the gas-phase reaction CH3CH(CH3)NCHCHNC(CH2)CH3 → CH3C(CH2)NCHCHNH + CH3CHCH2 by optB88-vdW//PBE0-D3(BJ) (remark: not checked against measurements) -> molar reaction enthalpy at 298 K 91.8 kJ/mol